Computed values

| Formula | Space group | System | Theory | Result |
|---|---|---|---|---|
| BaCa2LaPt | P4/mmm | - | DFT (r2SCAN) | interband part of Im ε(ω) at a photon energy of 3 eV 6.7; interband part of Im ε(ω) at a photon energy of 5 eV 3.2 |
| TaCa₂N₃ | Cmc2₁ | - | DFT (r2SCAN) | mean Bader atomic volume of calcium 13.2 Å^3; mean Bader atomic volume of tantalum 12.4 Å^3; mean Bader atomic volume of nitrogen 19.5 Å^3 |
| qtz-C₈H₄F₆N₄Zn | - | - | r²SCAN + spin-orbit coupling | valence-band spin splitting 0.00 meV; spin-splitting energy ΔE (CB) 0.00 meV |
| In₃Ni₂La | P6/mmm | - | DFT (r2SCAN) | spectral extent of optical hyperbolicity 0.00 eV; mean imaginary part of the interband dielectric function from 800 to 2500 nm 41 |
| InAg₂NaF₈ | I422 | - | DFT (r2SCAN) | total magnetic moment per atom 0.00 μ_B/atom |
| Pb₃Po₂I₂ | C2/m | - | r²SCAN+rVV10 | computed minimum direct band gap 1.11 eV; computed band gap with SOC 0.00 eV |
| Ti2Fe2RhPtAl2 | P-4m2 | - | DFT (r2SCAN) | formation energy per atom -0.73 eV atom⁻¹ |
| IrTe₂S₆ | C2/m | Mössbauer hyperfine parameters of 193Ir | r²SCAN+rVV10 | isomeric shift of iridium referred to Ir metal -0.54 mm/s |
| AlGaSc₂ | P4/mmm | - | DFT (r2SCAN) | reflectivity (450 nm) 55 %; reflectivity (550 nm) 59 %; reflectivity (633 nm) 60 %; reflectivity (650 nm) 60 % |
| Sn₂Cd₂RbCs₃ | Pm | - | r²SCAN + spin-orbit coupling | valence-band spin splitting 3 meV; linear-in-k valence-band spin-splitting parameter 0.08 eV Å; spin-splitting energy ΔE (CB) 0.00 meV; conduction-band spin-splitting coefficient α 0.08 eV Å |
| SbSeBr (antimony selenobromide) | Pnma | - | r²SCAN+rVV10 | first-neighbor distance r(Sb–Se) 2.64 Å; first-neighbor distance r(Sb–Br) 2.95 Å |
| Ga₃AuMg₂ | Pmm2 | - | DFT (r2SCAN) | D(E_F) 0.27 per eV per atom |